amorphous Hf68Al17Zr15 oxide was studied in r2SCAN with HSE06's shift (remark: a learned potential made the glass), where its theoretical Tauc bandgap Eg equals 5.408 eV and its n at 633 nm equals 2.061.

Within r2SCAN with HSE06's shift, amorphous Ge24Sb24Si21Te31 (remark: a learned potential made the glass; this method failed a lab check: Tauc gap, between like materials) is found to have a theoretical Tauc bandgap Eg of 0.489 eV.

amorphous Hf0.38Al0.36Zr0.26O1.82 was studied in r2SCAN with HSE06's shift (remark: a learned potential made the glass), where its theoretical Tauc bandgap Eg equals 5.364 eV and its n at 633 nm equals 1.992.

amorphous In0.64W0.2Zn0.16O1.72 was studied in r2SCAN with HSE06's shift (remark: a learned potential made the glass), where its theoretical Tauc bandgap Eg equals 3.216 eV and its n at 633 nm equals 2.112.